When PtTiO4 [Cmmm, orthorhombic] (start: HSE06) is calculated with G₀W₀@HSE06, the smallest direct quasiparticle gap from G0W0 on top of HSE06 is 1.72 eV and the minimum direct gap minus fundamental gap (G0W0 on HSE06) is 0.00 eV.
When TiH4As2O9 [I4, tetragonal] (start: HSE06) is calculated with G₀W₀@HSE06, the smallest direct quasiparticle gap from G0W0 on top of HSE06 is 7.02 eV and the minimum direct gap minus fundamental gap (G0W0 on HSE06) is 0.05 eV.